Calculated properties

| Crystal | Case | Functional | Magnetic moment within the MoCl's atomic spheres (at 155.69 fs) [μB] | Magnetic moment within the MoCl's atomic spheres (at 204.81 fs) [μB] | Magnetic moment within the MoCl's atomic spheres (at 276.26 fs) [μB] |
|---|---|---|---|---|---|
| initially bare Mo(110), then modified (added Cl: 1.2 per nm²) | recoil ejection of MoCl from the surface, kick along the outward normal to the group MoCl as a whole with ligands that it shared with its neighbours, which has 10 Mo-Mo and 2 Cl-Mo bonds to the surface and whose Mo lies 1.92 Å below the highest atom, 0.84 nm² cell at 0 K, one trajectory after a recoil of 9.083 eV | r2SCAN molecular dynamics | 3.87 | 3.99 | 3.97 |